{"formula": "substitutional Sb on the Si site 0.5 Å below the Si/Ti-terminated C54-TiSi2(131) surface", "case": "cell edges a₀ < b₀ < c₀", "xc": "rev-vdW-DF2", "remark": "this method missed its lab check on pure metals", "substitution energy (Sb taken from gaseous SbH3 minus 3/2 H2, Si returned to solid Si) [eV]": -1.34, "segregation energy (from the like site 4.6 Å deep, negative if this site is favored) [eV]": -0.93}
{"formula": "magnesium replacing one molybdenum atom 4.6 Å beneath the silicon-terminated (10-11) face of hexagonal MoSi2", "xc": "RPBE on rescaled rev-vdW-DF2 geometries", "remark": "the same calculation in rev-vdW-DF2 missed its lab check on pure metals", "substitution energy (Mg taken from solid Mg, Mo returned to solid Mo) [eV]": 2.65}
{"formula": "Ti5Si3(0001) slab with one Zr atom substituted at the Si site 2.6 Å below its Si/Ti-terminated surface", "xc": "BEEF-vdW on rescaled rev-vdW-DF2 geometries", "remark": "the same calculation in rev-vdW-DF2 missed its lab check on pure metals", "substitution energy (Zr taken from solid Zr, Si returned to solid Si) [eV]": 3.60, "segregation energy (from the like site 5.1 Å deep, negative if this site is favored) [eV]": -0.33}
{"formula": "one antimony atom incorporated substitutionally on the tantalum sublattice 0.9 Å beneath the epsilon-TaN(10-11) surface terminated by nitrogen", "case": "structural relaxation displaces antimony from the site", "xc": "rev-vdW-DF2", "remark": "this method missed its lab check on pure metals; metastable, as a structure with a displaced host atom lies lower", "substitution energy (Sb taken from gaseous SbH3 minus 3/2 H2, Ta returned to solid Ta) [eV]": 0.97, "segregation energy (from the like site 3.3 Å deep, negative if this site is favored) [eV]": -2.33}